DFT results

compound	symmetry	functional	result
LaIr2Sn4	Pnma	DFT-r2SCAN	La-5d N(E_F) per eV per La atom 0.30; La-4f N(E_F) per eV per La atom 0.073; Ir-5d N(E_F) per eV per Ir atom 0.23; Sn-5s N(E_F) per eV per Sn atom 0.031; Sn-5p N(E_F) per eV per Sn atom 0.17
Ga2RaSiSe6	P1	r2SCAN+rVV10	average Bader volume of Ra 32.7 Å3; average Bader volume of Ga 14.2 Å3; average Bader volume of Si 8.3 Å3; average Bader volume of Se 32.8 Å3
NpU2Rb3O9	P-3m1	r2SCAN+U	average Rb Bader charge 0.84 e; average U Bader charge 2.83 e; average Np Bader charge 2.72 e; average O Bader charge -1.21 e
URbOSe2	P21/m	DFT-HSE06	calculated band gap E_g 2.6 eV
Mn2PbBr6	C2/m	r2SCAN+U+rVV10	occupied Br 4p band center relative to the valence band maximum -2.09 eV
AgNbBr6	R-3	r2SCAN+rVV10	principal EFG component V_zz at the Ag site -0.41 ×10²¹ V/m²; quadrupole asymmetry parameter for silver 0.00; principal EFG component V_zz at the Nb site 0.53 ×10²¹ V/m²; quadrupole asymmetry parameter for niobium 0.00; absolute value of the nuclear quadrupole coupling constant of niobium 4.10 MHz; highest Nb NQR frequency 0.684 MHz
BiSn2In	I-42d	r2SCAN+rVV10	E_form 0.1 eV/atom
C6H7Cl2N	P21/c	r2SCAN+rVV10	Cl 3p orbital occupancy per atom 5.4; occupied Cl 3p band center relative to the valence band maximum -1.02 eV
ZnNdAsO	P4/nmm	DFT-r2SCAN	11 component of the elastic stiffness tensor in Voigt notation 182 GPa; 12 component of the elastic stiffness tensor in Voigt notation 38.7 GPa; 13 component of the elastic stiffness tensor in Voigt notation 43.8 GPa; 33 component of the elastic stiffness tensor in Voigt notation 108 GPa; 44 component of the elastic stiffness tensor in Voigt notation 29.1 GPa; 66 component of the elastic stiffness tensor in Voigt notation 42.9 GPa
ZrVMn4	R3m	DFT-r2SCAN	L* 80; redness (a*) 0.00; b* value 4; CIE 1976 a,b chroma 4
Ba2Bi3	Immm	r2SCAN+rVV10	real permittivity ε′ at 633 nm 2.5; imaginary part of the dielectric function at 633 nm 15
Mn3(AsO4)(OH)4	Pnma	r2SCAN+U	average electron effective mass 26.00 m₀
In2Pd4LaSr	P-6m2	DFT-r2SCAN	NN Pd–In separation 2.73 Å; NN La–Pd separation 2.96 Å; NN Sr–Pd separation 3.22 Å
RhMgRbF6	Imma	DFT-r2SCAN	average electron effective mass 3.20 m₀
AlGa2Ti	I-4m2	DFT-r2SCAN	volume per atom 15 Å^3/atom
CuNi3La2Sb4	P-4m2	DFT-r2SCAN	450 nm reflectance 46 %; 550 nm reflectance 49 %; 633 nm reflectance 51 %; 650 nm reflectance 51 %